DFT (LDA) run on MgScTa (I4mm) finished: formation energy = 0.12 eV atom⁻¹
HSE06+D3(BJ) run on ordered MoPtS2.5Te1.5 (P3m1) finished: formation energy = -0.25 eV atom⁻¹
MACE-MPA-0 (machine-learned potential) run on Sr2ZnPBi (P21/m) finished: formation energy = -0.82 eV atom⁻¹
MS-PBEl run on Ta2Ti3Si4 (P21/c) (remark: doubtful: it includes the strain energy of another functional's geometry) finished: formation energy = -0.67 eV atom⁻¹
DFT-r2SCAN run on Zr3PtGa5 (P-62m) finished: formation energy = -0.73 eV atom⁻¹
DFT-PBEsol run on CrFe5Tl2 (I4/mmm) finished: formation energy = 0.40 eV atom⁻¹
r2SCAN+rVV10 run on ReMo2PtTe8 (P2/m) finished: formation energy = -0.03 eV atom⁻¹
DFT-r2SCAN run on SbB3N2P2 (P3m1) finished: formation energy = -0.05 eV atom⁻¹
DFT-PBEsol run on WRh (Pmma) finished: formation energy = -0.20 eV atom⁻¹
MACE-MPA-0 (machine-learned potential) run on Ba2ScBiPb2O9 (Cmmm) finished: formation energy = -1.95 eV atom⁻¹
DFT-HSE06 run on Ba2Pt3CuSn4 (P-4m2) finished: formation energy = -0.78 eV atom⁻¹
DFT-HSE06 run on H8Co3P2O12 (P21/c) finished: formation energy = -1.60 eV atom⁻¹
DFT-HSE06 run on ordered La2Co2Al0.5Ga0.5 (C2) (remark: doubtful: it relaxed to a cell whose proportions differ from the given one's by over 8%) finished: formation energy = -0.01 eV atom⁻¹
MACE-MPA-0 (machine-learned potential) run on TiW2CrN2 (P4mm) finished: formation energy = -0.68 eV atom⁻¹
MS0 run on CsInTe (Cmcm) finished: formation energy = -0.73 eV atom⁻¹
DFT (LDA) run on inverse Heusler Mn2CoSi (remark: doubtful: it includes the strain energy of another functional's geometry) finished: formation energy = -0.33 eV atom⁻¹
PET-OMat-S (machine-learned potential) run on HfPtVS6 (P-31c) (remark: doubtful: it includes the strain energy of another functional's geometry) finished: formation energy = -0.83 eV atom⁻¹
MACE-MPA-0 (machine-learned potential) run on HfSbTe4 (C2/m) (remark: doubtful: it includes the strain energy of another functional's geometry) finished: formation energy = -0.46 eV atom⁻¹
DFT-r2SCAN run on Zn5Se4Te (P3m1) (remark: doubtful: it includes the strain energy of another functional's geometry) finished: formation energy = -0.76 eV atom⁻¹
DFT-r2SCAN run on TiBi (Pm-3m) finished: formation energy = 0.05 eV atom⁻¹
DFT-r2SCAN run on Ge2TiTe4 (C2/m) finished: formation energy = -0.28 eV atom⁻¹
r2SCAN+rVV10 run on YNiAl4Sn2 (R-3m) finished: formation energy = -0.39 eV atom⁻¹
DFT-HSE06 run on Ta7Ru (I4/mmm) (remark: doubtful: it includes the strain energy of another functional's geometry) finished: formation energy = -0.19 eV atom⁻¹
mBEEF run on Sr2B2O5 (Immm) finished: formation energy = -3.02 eV atom⁻¹
BEEF-vdW run on Ti2Pt6B (Fm-3m) finished: formation energy = -0.55 eV atom⁻¹
MS2 run on B20 PtAl (P213) (remark: doubtful: it includes the strain energy of another functional's geometry) finished: formation energy = -1.06 eV atom⁻¹ [observed: formation enthalpy = -47.95 kcal/mol (298 K)]
PET-OMat-S (machine-learned potential) run on V5Ru4Ir (P4/mmm) finished: formation energy = -0.24 eV atom⁻¹
WC run on ordered SrMgZn0.5Hg1.5Si2 (Cm) finished: formation energy = -0.35 eV atom⁻¹
vdW-DF-cx run on IrAg2CuAl4 (P3m1) (remark: doubtful: it includes the strain energy of another functional's geometry) finished: formation energy = -0.28 eV atom⁻¹
OFR2 run on La2Ni3ZnSb4 (P-4m2) (remark: doubtful: it includes the strain energy of another functional's geometry) finished: formation energy = -0.68 eV atom⁻¹
DFT-r2SCAN run on ordered Hf2In0.5Al0.5 (Cmmm) finished: formation energy = -0.23 eV atom⁻¹
DFT (LDA) run on CaWF6 (Fm-3m) finished: formation energy = -3.14 eV atom⁻¹